Calculated properties

We ran EAM (force field) on the (001) surface of W-Ag compound W6Ag (space group C2/m, monoclinic) (10.5 Å slab) and found that its γ_surf is 3.3 J/m2.

We ran DFT (LDA) on the (110) surface of Zr-Ru-Rh compound Zr4RuRh (space group P4/mmm, tetragonal) (9.3 Å slab) (remark: doubtful: it includes the strain energy of another functional's geometry) and found that its γ_surf is 1.9 J/m2.

When the (100) surface of UPS (space group P4/nmm, tetragonal) (7.4 Å slab) is calculated with PBEsol+D4 (remark: doubtful: it includes the strain energy of another functional's geometry), the γ_surf is 1.8 J/m2.

When the (100) surface of CeOsSi3 (space group I4mm) (12.5 Å film) is calculated with mBEEF (remark: doubtful: it includes the strain energy of another functional's geometry), the γ_surf is 1.5 J/m2.

When the (001) surface of FeB-type ZrGe (5.4 Å slab) is calculated with PET-MAD-S 1.6 (machine-learned potential), the γ_surf is 1.4 J/m2.

We ran SevenNet-0 (machine-learned potential) on the (0001) surface of Rh-Ni compound RhNi3 (space group P63/mmc, hexagonal) (6.1 Å slab) and found that its γ_surf is 1.8 J/m2.

We ran DFT (r2SCAN) on the (100) surface of Ba4AsBr5 (space group Immm, orthorhombic) (7.3 Å slab) and found that its γ_surf is 0.5 J/m2.

We ran PET-OMat-S (machine-learned potential) on the (100) surface of tin mercury sulfide SnHg3S4 (space group I-42m, tetragonal) (6.0 Å slab) and found that its γ_surf is 0.1 J/m2.

We ran DFT (r2SCAN) on the (100) surface of cesium zinc tin telluride Cs2ZnSnTe4 (space group I-42m, tetragonal) (13.5 Å slab) and found that its γ_surf is 0.2 J/m2.

When the (110) surface of BaPt2As (space group I-42d) (5.5 Å film) is calculated with DFT (PBEsol), the γ_surf is 0.9 J/m2.

When the (110) surface of MgCuP (space group F-43m) (8.2 Å film) is calculated with DFT (LDA) (remark: doubtful: it includes the strain energy of another functional's geometry), the γ_surf is 0.9 J/m2.

We ran hybrid DFT (HSE06) on the (100) surface of MgHg4STe4 (space group I-4m2, tetragonal) (4.5 Å slab) and found that its γ_surf is 0.1 J/m2.